Simulation summary

Zr₄GeN₂ (1 1 0) surface in Cmcm, #63; DFT (r2SCAN); work function: 2.76 eV
Hf2PSe2 in R-3m, (0001) surface; DFT (r2SCAN); work function: 5.23 eV
Sr₅Bi₃ (112̄2) surface in P6₃/mcm, #193; DFT (PBEsol); work function: 2.86 eV
YHf₃N₄ (0001) surface in R3̄m, #166; DFT (r2SCAN); work function: 3.60 eV
YPd₅Ga₂ (1 0 0) surface in I4/mmm, #139; DFT (r2SCAN); work function: 4.24 eV
Sr₃Zn₃Ga (2 0 1̄) surface in C2/m, #12; DFT (r2SCAN); work function: 2.34 eV
TiNiGe in Pnma, (013) surface, no spin; DFT (r2SCAN); work function: 4.45 eV
1T-vanadium disulfide (0001) surface; r2SCAN+rVV10; work function: 5.76 eV
ThSc₂Fe₉ (0001) surface in R3̄m, #166; DFT (r2SCAN); work function: 3.16 eV
Lu₃Ni₂Ga₄ (1 0 3) surface in Pnma, #62, spin-paired calculation; DFT (r2SCAN); work function: 3.36 eV
LaCu₂Sn₂ (1 0 2) surface in P4/nmm, #129; DFT (r2SCAN); work function: 3.88 eV
Zr₃S (1 3 0) surface in Cmcm, #63; r2SCAN+rVV10; work function: 3.75 eV
CeCoAl₄ (0 0 1) surface in Pmma, #51; DFT (r2SCAN); work function: 3.07 eV
CuTeSe (3 0 2) surface in P2₁3, #198; r2SCAN+rVV10; work function: 5.02 eV
HfMoAl in Imma, (110) surface; DFT (r2SCAN); work function: 3.88 eV
Th2Al2C3 in Pnnm, (100) surface; DFT (r2SCAN); work function: 3.36 eV